PET-OMat-S (machine-learned potential) gives CsMg2Cd2Bi3 (space group P4mm) a lowest optical phonon at the zone centre (negative if imaginary) of 15.35 cm⁻¹.

DFT (r2SCAN) gives SiTe2 (silicon ditelluride) (space group I-42d) a volume of 35 Å³/atom.

hybrid DFT (HSE06) gives SrHfF6 (space group R-3m) a calculated smallest direct gap of 9.026 eV.

DFT (r2SCAN) gives ordered ZnS0.5Se0.25Te0.25 (space group Pm) a formation energy of -0.8 eV/atom.

DFT (r2SCAN) predicts that H4NiO2Br2 (space group C2/m) has a volume of 15 Å³/atom.

r2SCAN+SOC gives MgCd3S4 (space group C2/m) (on the lattice of MgCd3Se4) a calculated smallest direct gap of 1.544 eV.

rMS-RPBEl predicts that Y2NBi (space group P4/nmm) has a formation energy of -1.3 eV/atom.

DFT (PBEsol) predicts that NaCdAsO4 (space group I-4) has a formation energy of -1.4 eV/atom.

SevenNet-l3i5 (machine-learned potential) gives SrNi2Al3 (space group P6/mmm) a volume of 17 Å³/atom.

r2SCAN+D3(BJ) gives BiSeCl (bismuth selenochloride) (space group Pmmn) (remark: without LO-TO splitting) a highest zone-center phonon frequency of 217 cm-1.

hybrid DFT (HSE06) gives W3Ru (space group Immm) a volume of 15 Å³/atom.

LDA (VWN) predicts that black P (space group Cmce) (+4.5% shear strain between [100] and [001]) has a density of states within about 0.2 eV of the Fermi level of 0.052 states/eV per atom.